Calculated properties

r²SCAN predicts that a free-standing 1.23 nm thick (111) film of CoSi2 (Fm-3m) (12 atomic layers thick, terminated on each side by Si 0.77 Å above the next Co plane before relaxation, ordered top-side F adsorption at 8.2×10¹⁴ atoms/cm²) (remark: not checked against measurements) has an energy of adsorption per fluorine atom from 1/2 F2, negative when bound, neglecting zero-point vibrations of -4.08 eV. PBEsol on rescaled r2SCAN geometries predicts that a free-standing 0.78 nm thick (001) film of MoSi2 (I4/mmm) (6 atomic layers, both faces Si-terminated and cut 1.29 Å above the next Mo layer, with 9.7 F atoms/nm² adsorbed in an ordered layer on the top face) (remark: not checked against measurements) has an energy of adsorption per fluorine atom from 1/2 F2, negative when bound, neglecting zero-point vibrations of -4.33 eV.